Computed values

InH<sub>2</sub>F in P4/mmm, under uniaxial strain of +1.5% in the [001] direction | LAK | density of states within about 0.2 eV of the Fermi energy: 0.048 states/eV per atom
CuPt-type Ga<sub>2</sub>AsSb, under uniaxial strain of -3% in the [1-100] direction | LDA | density of states within about 0.2 eV of the Fermi energy: 0.024 states/eV per atom | strain energy E<sub>s</sub>: 6.905 meV atom⁻¹ | uniaxial stress (tension positive): -2.922 GPa
LaNi<sub>2</sub>Sn<sub>2</sub> in I4/mmm | PBE | density of states within about 0.2 eV of the Fermi energy: 0.792 states/eV per atom | unscreened plasma energy averaged over polarisation directions: 4.434 eV | basal-plane Drude plasma energy ħω_p: 4.066 eV | c-axis Drude plasma frequency: 5.091 eV | direction-averaged resistivity scaling figure of merit (ρ<sub>0λ</sub>): 12.43 10⁻¹⁶ Ω m² | bulk resistivity × MFP, basal plane: 14.10 10⁻¹⁶ Ω m²
CdIn2GeO6 in P-6m2, on the lattice of ZnIn2GeO6 | LDA | density of states within about 0.2 eV of the Fermi energy: 0.090 states/eV per atom